Calculated properties

## La3Pt2Zn4 in C2/m
vdW-DF-cx results
density of states within about 0.4 eV of the Fermi level: 0.731 states/eV per atom

## Pt2In3 in P-3m1, #164
r2SCAN+rVV10 results
density of states within about 0.4 eV of the Fermi level: 0.221 states/eV per atom

## HfZr2Rh2NiAl3 in Amm2, #38
PBEsol results
lowest optical phonon at the zone centre (negative if imaginary): 108.3 cm⁻¹

## TiZnGa in P-6m2, #187, neutral antisite Ga on the Zn sublattice, periodic cell with 36 atoms
r2SCAN results
mean outward shift of the defect site's first shell of neighbours: 0.038 Å
largest shift of a host atom: 0.049 Å

## NbW3S5Se3 in P3m1, neutral W vacancy (site 3 of 3), 36-atom cell, from the pure elements
LDA results
remark: doubtful: it includes the strain energy of another functional's geometry
formation energy: 5.50 eV

## CaBi2O4 in C2/m, (001) surface, 12.2 Å film
vdW-DF3-opt2 results
remark: doubtful: it includes the strain energy of another functional's geometry
surface energy: 0.34 J/m2

## Sc3SbSe2 in C2/c, #15
PBEsol results
elastic Debye temperature: 345.4 K

## (001)-oriented V2TiO5 surface in Cmcm, #63, 4.9 Å thick layer
HSE06 results
ionization energy: 4.91 eV

## SrMg5Bi4 in P-3m1, #164, Sr-site Lu, substituted fraction x = 1/4
AM05 results
computed gap between filled and empty levels: 0.000 eV

## H2Al2TeSeO10 in C2
SevenNet-0+D3(BJ) (machine-learned potential) results
formation energy: -1.54 eV/atom

## Y6Pd4MgGa in I4/mmm, #139
r2SCAN results
volume: 22.6 Å³/atom

## Mg2NiAg in P4/mmm, #123
mBEEF results
remark: doubtful: it includes the strain energy of another functional's geometry
formation energy: -0.24 eV/atom

## La5Ni5Cu2 in C2/m, Sr substituting for La (11-fold site), 1 in 15
r2SCAN+SOC results
remark: doubtful: it includes the strain energy of another functional's geometry
substitution energy: 0.91 eV

## Ca5ZnO6 in C2/m, #12, Zn-site Bi, substituted fraction x = 1/4
HSE06 results
computed widest gap near the Fermi level: 3.868 eV
computed gap between filled and empty levels: 0.000 eV

## Pt4Ni in I4/m, #87
r2SCAN results
lattice constant a: 6.122 Å
lattice constant c: 3.888 Å
density: 19.12 g/cm³
mean distance to the nearest neighbour: 2.708 Å
mean distance from Ni to its 12 nearest neighbours: 2.734 Å

## W2N3 in Cm, #8
HSEsol results
remark: doubtful: the average over energy may be far from the value at the Fermi level itself, and can even change the other way
density of states within about 0.4 eV of the Fermi level: 0.046 states/eV per atom